When ScCo2Sn (Fm-3m) is calculated with r²SCAN, the vibrational Helmholtz free energy at 50 K is 35 meV/atom, the vibrational Helmholtz free energy at 100 K is 32 meV/atom, the vibrational Helmholtz free energy at 200 K is 17 meV/atom, the vibrational Helmholtz free energy at 298 K is -9 meV/atom, the vibrational Helmholtz free energy at 600 K is -130 meV/atom and the vibrational Helmholtz free energy at 1000 K is -351 meV/atom. When SrMnOSe (P21/m) is calculated with r²SCAN, the vibrational Helmholtz free energy at 50 K is 37 meV/atom, the vibrational Helmholtz free energy at 100 K is 33 meV/atom, the vibrational Helmholtz free energy at 200 K is 14 meV/atom, the vibrational Helmholtz free energy at 298 K is -15 meV/atom, the vibrational Helmholtz free energy at 600 K is -145 meV/atom and the vibrational Helmholtz free energy at 1000 K is -376 meV/atom. We ran r²SCAN on gold scandium oxide (Au₃ScO₆) (P1̄) and found that its vibrational Helmholtz free energy at 50 K is 66 meV/atom, its vibrational Helmholtz free energy at 100 K is 64 meV/atom, its vibrational Helmholtz free energy at 200 K is 52 meV/atom, its vibrational Helmholtz free energy at 298 K is 34 meV/atom, its vibrational Helmholtz free energy at 600 K is -60 meV/atom and its vibrational Helmholtz free energy at 1000 K is -239 meV/atom. When hafnium zirconium oxide (Hf₇ZrO₁₆) (P1̄) is calculated with r²SCAN, the vibrational Helmholtz free energy at 50 K is 69 meV/atom, the vibrational Helmholtz free energy at 100 K is 67 meV/atom, the vibrational Helmholtz free energy at 200 K is 59 meV/atom, the vibrational Helmholtz free energy at 298 K is 43 meV/atom, the vibrational Helmholtz free energy at 600 K is -40 meV/atom and the vibrational Helmholtz free energy at 1000 K is -205 meV/atom.